Computed values

## Cr₃B₂ (101) (space group P4/mbm), 7.6 Å thick
PBEsol results
remark: doubtful: the cells may be in different spin or electronic states, so their differences needn't come from the stated change
density of states within about 0.2 eV of the Fermi energy: 0.860 states/eV per atom

## IrPtSn₄ (101) (space group P4/mmm), 7.4 Å thick
SCAN+rVV10 results
density of states within about 0.2 eV of the Fermi energy: 0.324 states/eV per atom

## Hf₄Ru₅Sn (space group P4/mmm)
r²SCAN+SOC results
density of states within about 0.2 eV of the Fermi energy: 0.205 states/eV per atom

## Ta₅W₄Pd (101) (space group P4/mmm), 12.7 Å thick
r²SCAN+SOC results
density of states within about 0.2 eV of the Fermi energy: 0.721 states/eV per atom

## TiMo₂ (110) (space group I4/mmm), 4.4 Å thick
r2SCAN results
density of states within about 0.2 eV of the Fermi energy: 1.494 states/eV per atom

## TaNiSi (101̄0) (space group P6̄2m), 10.6 Å thick
HISS results
density of states within about 0.2 eV of the Fermi energy: 0.372 states/eV per atom

## SnMoSe4 (space group Cm), sheet, 4 layers
r²SCAN+rVV10 results
density of states within about 0.2 eV of the Fermi energy: 0.399 states/eV per atom

## IrSnTe4 (space group C2/m), (010) surface, 6.1 Å film
PBEsol results
density of states within about 0.2 eV of the Fermi energy: 0.535 states/eV per atom